MgZn3O4 (space group P3m1) was studied in GGA-PBE, where its electron effective mass equals 0.20 m₀.
orthorhombic Al2O5Zr (space group Cmcm, no. 63) (+3% biaxial strain in the (001) plane) was studied in r²SCAN (remark: doubtful), where its electron effective mass equals 1.49 m₀.
monoclinic HfO8Si3 (space group C2, no. 5) (-0.8% uniaxial strain along [001]) was studied in WC, where its electron effective mass equals 0.68 m₀.
Within GGA-PBE, tetragonal BiCs2Mg2Sb (space group P4mm, no. 99) is found to have an electron effective mass of 0.27 m₀.
β-quartz O2Si was studied in WC, where its electron effective mass equals 0.68 m₀. In experiments on O2Si (amorphous), the electron mass is 0.5 m_e (film, tunnelling effective mass, thermally grown thin oxide, Fowler-Nordheim tunnelling).
Within PW91+SOC, a 2D slab of GeI2LaY (+1.5% biaxial strain in its plane) is found to have an electron effective mass of 0.29 m₀.
Within GGA-PBE, orthorhombic CdP (space group Pbca, no. 61) (remark: doubtful) is found to have an electron effective mass of 0.26 m₀.
A 2D slab of HfO2 was studied in GGA-PBEsol, where its electron effective mass equals 1.45 m₀.